Q: What does DFT (PBEsol) give for AgBiP2S6 (monolayer, CuInP2S6-type) (with no polar displacement, on the polar form's lattice) (remark: not checked against measurements)?
A: The E_rel (reference: polar phase) is 9.3 meV per 10-atom cell.